Computed values

Ti2V2C3 (C2/m), dilute Cl solute by r²SCAN → heat of solution of chlorine on the carbon sublattice 0.85 eV, solution energy of Cl on the C site at saturation 3.45 eV, misfit volume of substitutional chlorine on the carbon sublattice 9.2 Å^3
α-Ta5Si3 (I4/mcm), isolated Pd solute atom by r²SCAN → E_sol(Pd) 0.09 eV, solution energy of Pd referenced to its chemical potential at saturation 0.91 eV, volume change per Pd solute atom -1.8 Å^3